We ran HISS on an O vacancy close to the SiO$_{2}$/Al$_{0.25}$Ga$_{0.75}$N interface for the two polar orientations of Al$_{0.25}$Ga$_{0.75}$N (5.8 Å into the amorphous SiO2 from interface 2, the N face, (000-1), of Al0.25Ga0.75N against SiO2, at a site bonded to 2 Si, Fermi level at the VBM of Al0.25Ga0.75N, against O2 molecules) (remark: one site in one model; not checked against measurements) and found that its defect formation energy in charge state 0 is 5.65 eV.
When the 12 In atoms in amorphous In-Ga oxide (In:Ga = 1:5) (defect-free, quenched sample 8) is calculated with LAK on r2SCAN geometries (remark: such values missed their lab check, which had only other elements; a learned potential made the glass), the mean abs(C_Q) of In-115 over all sites is 220 MHz, the average absolute ¹¹⁵In NQCC (C_Q) across the 5 sites bonded to 5 O atoms is 224 MHz and the average absolute ¹¹⁵In NQCC (C_Q) across the 6 sites bonded to 6 O atoms is 215 MHz.
When the (B$_{Al}$ + H$_{i}$) complex in wurtzite AlN (charge 0, spin 1/2, about Cs symmetry, nucleus: Al with 4 N at 1.89 to 1.93 Å, 3.13 Å from the atom with the most spin, mean of 2 alike) is calculated with r2SCAN on HSE06 geometries (remark: this charge is never the stable one), the quadrupole coupling constant C$_{Q}$(²⁷Al) is 1.87 MHz and the Voronoi atomic spin population ρ is 0.013 electrons.
We ran LDA on polar Pca2₁ Hf$_{0.5}$Zr$_{0.5}$O$_{2}$ with cation-site fractions of 3.12% Y and 3.12% P (stress-free, one quasi-random Hf15Zr15YPO64 cell) and found that its mean static dielectric constant at fixed strain is 23.0, its clamped static relative permittivity along a (long axis) is 20.1, its κ along b (static, fixed strain) is 24.5 and its static dielectric tensor component ε$_{33}$ at fixed strain, with 3 along the polar axis c is 24.2.
We ran RPBE//rev-vdW-DF2 on Al(CH$_{3}$)$_{2}$Cl adsorbed on the Al/Ni-terminated (110) surface of NiAl precovered with 1.2 iPr-dad per nm² (1.64 nm² cell, iPr-dad: 1,4-diisopropyl-1,4-diazabutadiene) (remark: the same calculation in rev-vdW-DF2 missed its lab check on clean surfaces) and found that its chemisorption or physisorption energy (negative if bound) is 0.14 eV.
We ran HSE06 on interstitial O near the interface of SiO2 on the polar faces of 4H-SiC (0.3 Å into the 4H-SiC from interface 1, the Si face, (0001), of 4H-SiC against SiO2, bonded to 1 C + 1 Si at charge 0, bonded to 2 Si at charge -2, Fermi level at the VBM of 4H-SiC, against O2 molecules) (remark: one site in one model; not checked against measurements) and found that its defect formation energy in charge state 0 is -0.71 eV.
When the etch step (*Ge)(*GeH)GeBr2 → the surface without it + GeBr2(g) (GeBr2 leaving; once the site has reacted with 1 HBr) on Ge(110), with one H on each top Ge atom (1.36 nm² cell) is calculated with transition-state theory on RPBE//r2SCAN+rVV10 (remark: r2SCAN+rVV10 missed its lab check on barriers), the lg(k/s⁻¹) for surmounting the energy barrier at 25 °C is 10.5 and the lg(k/s⁻¹) for surmounting the energy barrier at 250 °C is 12.1.
When the (Al$_{Si}$ + V$_{O}$) complex in zircon (ZrSiO$_{4}$) (in its lowest form at each charge) is calculated with DD-r2SCAN (remark: the supercell may bias an open shell's anisotropy; not checked against measurements), the rate of change of formation energy with (001) in-plane biaxial tensile strain at charge 0 is 6 meV/%, the strain sensitivity of the defect formation energy under [100] uniaxial tensile stress, signed minimum over orientations (q = 0) is -3 meV/% and the highest slope of formation energy vs. tensile strain among defect orientations, uniaxial stress along [100], charge 0 is 8 meV/%.